First-principles data

crystal & symmetry & system & functional & result & observed \\
\hline
Cd2Zn3S5 & Cm & - & LDA & calculated max. energy gap near E$_{F}$ 1.464 eV; calculated HOMO-LUMO energy gap ΔE$_{HL}$ 1.464 eV & - \\
LiScPdGe & F-43m & - & r2SCAN & calculated max. energy gap near E$_{F}$ 0.696 eV; calculated HOMO-LUMO energy gap ΔE$_{HL}$ 0.696 eV & - \\
monoclinic Al$_{2}$GaIn$_{3}$N$_{6}$ & C2, no. 5 & - & r2SCAN+rVV10 & calculated max. energy gap near E$_{F}$ 1.438 eV; calculated HOMO-LUMO energy gap ΔE$_{HL}$ 1.438 eV & - \\
wurtzite-stannite copper zinc germanium sulfide & - & - & evGW0@r2SCAN & calculated max. energy gap near E$_{F}$ 1.300 eV; calculated HOMO-LUMO energy gap ΔE$_{HL}$ 1.300 eV & band gap = 2.2 eV (orthorhombic) \\
orthorhombic AlB$_{2}$P$_{3}$ & Pmm2, no. 25 & - & r2SCAN & calculated max. energy gap near E$_{F}$ 0.706 eV; calculated HOMO-LUMO energy gap ΔE$_{HL}$ 0.706 eV & - \\
triclinic F$_{5}$OTiTl$_{3}$ & P1, no. 1 & niobium replacing titanium (NbTi), 1 in 4 & PBE0 & calculated max. energy gap near E$_{F}$ 3.106 eV; calculated HOMO-LUMO energy gap ΔE$_{HL}$ 2.236 eV; total magnetic moment per cell 1 μ_B; largest local magnetic moment (spin contribution) 0.496 μ_B & - \\
calcium metagermanate perovskite & Pnma, no. 62 & chromium replacing germanium (CrGe), 1 in 8 & HSE06 & calculated max. energy gap near E$_{F}$ 2.568 eV; calculated HOMO-LUMO energy gap ΔE$_{HL}$ 2.568 eV; total magnetic moment per cell 2 μ_B; largest local magnetic moment (spin contribution) 1.772 μ_B & - \\
In7GaSe5S3 & P3m1 & - & r2SCAN+D4 & calculated max. energy gap near E$_{F}$ 0.772 eV; calculated HOMO-LUMO energy gap ΔE$_{HL}$ 0.772 eV & - \\